NH3(ad) → NH2(ad) + H(ad) on Cp/Ir(211) (Cp precoverage 1.6 × 10¹⁴ cm⁻²), in-plane cell area 1.82 nm²
functional: harmonic transition-state theory on r2SCAN+rVV10//rev-vdW-DF2
remark: the same calculation in rev-vdW-DF2 missed its lab check on clean surfaces' barriers; any barrier to entering the layer is left out
log10 of the reaction probability per collision from the gas (300 °C, if the layer doesn't block it): -0.1

the reaction CH3OH* → CH2OH* + H* on Mo(321) precovered with 2.4 (Cp) per nm², 1.67 nm² cell
functional: harmonic transition-state theory on optB88-vdW//rev-vdW-DF2
remark: the same calculation in rev-vdW-DF2 missed its lab check on clean surfaces' barriers; the layer has a lower arrangement that the search missed; any barrier to entering the layer is left out
log10 of the reaction probability per collision from the gas (300 °C, if the layer doesn't block it): -5.2